Computed values

Within rev-vdW-DF2, WCl* on Si-terminated tetragonal WSi₂(112) with O* preadsorbed at 14.5 nm⁻² (A = 1.24 nm²) (remark: the surface itself rearranges; the layer rearranges into a higher form than its reference, and a lower one may exist; the layer has a lower arrangement that the search missed; may include a further rebuilding of the surface) is found to have a nearest surface Si distance from adsorbate W of 2.59 Å, a shortest W-W bond length at the adsorbate/surface interface of 3.29 Å and a d_W–Cl of the adsorbed species of 2.30 Å.